DFT results

Crystal & Space group & Theory & Remark & ΔE$_f$ [eV atom⁻¹] & observed \\
\hline
GaSb$_4$P$_2$As$_3$ & R3m & DFT (r2SCAN) & - & 0.06 & - \\
Ti$_3$MoCo$_3$Al & P-6m2 & hybrid DFT (HSE06) & doubtful: it includes the strain energy of another functional's geometry & 0.23 & - \\
Y2Hf2Rh3 & R-3m & MS2 & doubtful: it includes the strain energy of another functional's geometry & -0.73 & - \\
Hf$_2$N$_2$Se & P6$_3$/mmc & SevenNet-l3i5 (machine-learned potential) & - & -1.71 & - \\
HfCoGe2 & P4/nmm & vdW-DF2 & - & -0.26 & - \\
Ti$_2$Cr$_2$C$_3$ & C2/m & revTPSS & doubtful: it includes the strain energy of another functional's geometry & -0.60 & - \\
Sc$_3$CoIn$_3$Ge$_2$ & P-62m & hybrid DFT (HSE06) & - & -0.50 & - \\
Cu$_3$Te$_6$BrCl$_2$ & P1 & PET-OMat-S (machine-learned potential) & - & -0.26 & - \\
Cs$_2$SiF$_6$ & Fm-3m & DFT (r2SCAN) & - & -3.43 & formation enthalpy = -2801 kJ/mol (298 K) \\
Zr3VC3N & R3m & WC & doubtful: it includes the strain energy of another functional's geometry & -1.14 & - \\
Mg$_2$Hg$_2$S$_3$Se & Cmm2 & DFT (r2SCAN) & - & -0.93 & - \\
ScSnN & P-6m2 & DFT (r2SCAN) & - & -0.84 & - \\